| compound | space group | case | theory | remark | result |
|---|---|---|---|---|---|
| HfRuGe | #9 | Sn<sub>Ge</sub> (next to 3 Hf and 6 Ru), on 1 of 12 sublattice sites | HSE06 | - | electronic density of states near the Fermi level (within about 0.4 eV) 0.255 states/eV per atom |
| Ti<sub>6</sub>C<sub>5</sub>O | #12 | neutral Va<sub>Ti</sub> (site 1 of 2), 36-atom simulation cell | HSE06 | - | electronic density of states near the Fermi level (within about 0.4 eV) 0.134 states/eV per atom |
| GaTaO<sub>4</sub> | #30 | (010) slab, 11.6 Å slab | PBEsol | - | IP 7.95 eV |
| FeGeO<sub>3</sub> clinopyroxene | #15 | (001) slab, 5.0 Å slab | r²SCAN | - | largest atomic spin magnetic moment 3.435 μ_B |
| HfTiNi<sub>2</sub>Cu<sub>2</sub>In<sub>2</sub> | #115 | Sn<sub>In</sub> (site 1 of 2), on 1 of 8 sublattice sites | LDA | - | electronic density of states near the Fermi level (within about 0.4 eV) 0.440 states/eV per atom |
| Ba<sub>2</sub>Pd<sub>4</sub>ZnAs<sub>3</sub> | #115 | neutral Zn<sub>As</sub> (4-fold site), 30-atom simulation cell | r²SCAN | - | electronic density of states near the Fermi level (within about 0.4 eV) 0.506 states/eV per atom |
| GaAl<sub>3</sub>N<sub>3</sub>As | #156 | neutral Va<sub>As</sub>, 32-atom cell, μ<sub>i</sub> = μ<sub>i</sub>(pure element) | HSE06 | doubtful: it includes the strain energy of another functional's geometry | formation energy -0.29 eV |
| RuPtNi2 | I-4m2 | (100) surface, 3.6 Å film | HISS | - | calculated energy gap 0.00 eV |
| V<sub>4</sub>W<sub>3</sub>Mn | #123 | (110) slab, 10.6 Å slab | LDA | doubtful: it includes the strain energy of another functional's geometry | surface energy γ 3.50 J/m^2 |
| Ti4FeRh | P4/mmm | (101) surface, 8.6 Å film | r²SCAN+rVV10 | - | work function Φ 3.38 eV |
| BaBS<sub>3</sub> | #1 | Y<sub>Ba</sub> (10-fold site), on 1 of 6 sublattice sites | r²SCAN | - | total magnetization of the cell 1 μ_B; largest atomic spin magnetic moment 0.121 μ_B |
| Zr<sub>2</sub>GaSb<sub>3</sub> | #115 | neutral Ga<sub>Zr</sub>, 24-atom cell, μ<sub>i</sub> = μ<sub>i</sub>(pure element) | PBEsol | - | formation energy 3.31 eV |
| BaAlBO<sub>3</sub>F<sub>2</sub> | #176 | neutral Va<sub>F</sub>, 48-atom simulation cell | SOGGA11 | - | total magnetization of the cell 1 μ_B; largest atomic spin magnetic moment 0.068 μ_B |
| Sc<sub>2</sub>TeSe | #187 | (11-20) slab, 9.7 Å slab | r²SCAN | - | work function Φ 3.31 eV |
| CsCuF3 | I4/mcm | neutral Cu vacancy, 30-atom cell, from the pure elements | r²SCAN | doubtful | formation energy 2.03 eV |
| CsLiHgTe<sub>2</sub> | #119 | Au<sub>Hg</sub>, on 1 of 5 sublattice sites | r²SCAN+D3(BJ) | doubtful: it includes the strain energy of another functional's geometry | substitution energy E<sub>sub</sub> 0.94 eV |
| Ti<sub>2</sub>V<sub>3</sub>Fe | #166 | - | HSE06 | - | ΔE<sub>f</sub> 0.03 eV per atom |
| K<sub>2</sub>MgH<sub>4</sub> | #139 | (001) slab, 13.4 Å slab | LAK | - | electron affinity 0.47 eV |
| 2H-CdI<sub>2</sub> | - | 2D sheet, 1-layer slab | r²SCAN+rVV10 | - | IP 6.64 eV |
| MnFe<sub>2</sub>Ni | #99 | (110) slab, 6.9 Å slab | r²SCAN | - | net magnetization 2.50 Bohr magnetons per atom |
| Ba<sub>3</sub>Lu<sub>4</sub>O<sub>9</sub> | #155 | - | r²SCAN | - | electron effective mass m* 0.58 m₀ |
| Zn<sub>4</sub>SSe<sub>3</sub> | #156 | neutral Va<sub>Se</sub> (site 3 of 3), 32-atom cell, μ<sub>i</sub> = μ<sub>i</sub>(pure element) | HSE06 | - | formation energy 3.87 eV |
| La<sub>2</sub>PdCu<sub>3</sub>Sn<sub>4</sub> | #21 | Sb<sub>Sn</sub> (site 2 of 3), on 1 of 12 sublattice sites | optB88-vdW | doubtful: it includes the strain energy of another functional's geometry | substitution energy E<sub>sub</sub> -0.12 eV |
| MgHgTe2 | Pmn21 | (100) surface, 4.6 Å film | HSE06 | - | IP 5.92 eV |